{"formula": "Hg2ZnSTe2", "sg": "I-4m2", "xc": "Stillinger-Weber (force field)", "Voigt–Reuss–Hill shear modulus [GPa]": 17.27, "polycrystalline Young's modulus (Hill) [GPa]": 46.54, "single-crystal elastic constant C11 [GPa]": 72.32, "single-crystal elastic constant C12 [GPa]": 35.62, "single-crystal elastic constant C13 [GPa]": 42.99, "single-crystal elastic constant C33 [GPa]": 71.05}